DFT results

ZrW2Fe9 (R-3m)
functional: r2SCAN
formation energy: 0.07 eV/atom

V5Rh6Ge (Immm)
functional: r2SCAN
formation energy: -0.49 eV/atom

Eu2AsBr (R-3m)
functional: r2SCAN+rVV10
formation energy: -1.82 eV/atom

ordered K0.5Na0.5TaO3 (P4/mmm)
functional: r2SCAN
formation energy: -2.90 eV/atom